Simulation summary

Within PET-OMat-S (machine-learned potential), TiSi2C3 [No. 119] (+1% biaxial strain in the (001) plane) is found to have an energy relative to the unstrained cell of 2.229 meV/atom and a mean in-plane stress, positive in tension of 3.080 GPa.